Simulation summary

We ran binary-encounter-Bethe (BEB) theory on Hartree-Fock orbitals with an ωB97M-V threshold on gaseous ReO3 (name: rhenium trioxide) (remark: not checked against measurements; its ionization threshold is unsure; Hartree-Fock's electronic state may differ from DFT's) and found that its peak total electron-impact ionisation cross-section is 7.22 Å² and its electron kinetic energy at the ionisation cross-section peak (E_peak) is 100 eV.
We ran PBEsol ΔSCF on HSE06 geometries on an O atom (bonded to 1 Ga at 1.97 Å, 1 Zn at 2.09 Å and 2 In at 2.11 to 2.45 Å; 1.2 Å from the defect's centre; 6.8 Å into the amorphous InGaZnO4 from the interface) at an O vacancy (charge +2; 6.4 Å into the amorphous InGaZnO4 from the interface) in a stack of bilayer of a-Al2O3 on top of a-InGaZnO4 (remark: atoms' shifts narrowly missed their lab check; one small model of the interface; includes a wider rearrangement of the stack; atoms move off their sites; the defect has rebonded away from its first site) and found that its oxygen 1s binding energy minus its average over the interior of the amorphous InGaZnO4 lacking the defect is 0.88 eV, its O 1s binding energy shift due to initial-state effects, relative to the line averaged over the interior of the amorphous InGaZnO4 before the defect is introduced is 1.03 eV and its core-hole screening part of the oxygen 1s XPS peak shift from the mean position inside the defect-free amorphous InGaZnO4 layer is -0.15 eV.
When Rh deposition on an Rh(111) substrate by thermal ALD with sequential exposures to RhH(PF3)4 and then N2H4 (doses: 10 Pa for 2 s then 100 Pa for 10 s, with 5 s purges) is calculated with a mean-field microkinetic model on rev-vdW-DF2 (worse than guessing on published processes) (remark: this model missed its lab check; no growth of Rh, with solid Rh2P favoured; that may be false, as this functional puts deposition too far uphill; the precursor alone deposits more if its residues can form a compound), the net GPC (Rh, 200 °C) is 0.068 atoms/nm² and the net GPC (Rh, 400 °C) is 0.055 atoms/nm².
When dissociative ionization of gaseous CHFCl into CFCl + H⁺ + 2 e⁻ by electron impact is calculated with r2SCAN-D4//ωB97X-D3(BJ) (remark: not checked against measurements), the thermochemical threshold Eth(0 K) is 17.01 eV.